Calculated properties

compound; symmetry; theory; result
V2MnB2; Immm; r2SCAN; "elastic modulus c44 168 GPa; elastic modulus c55 215 GPa; elastic modulus c66 252 GPa"
Ba2YCoO5; P2_1/c; r2SCAN+U; "elastic modulus c44 50.6 GPa; elastic modulus c55 29.7 GPa; elastic modulus c66 40.7 GPa; elastic modulus c15 27.9 GPa; elastic modulus c25 7.1 GPa; elastic modulus c35 10.2 GPa"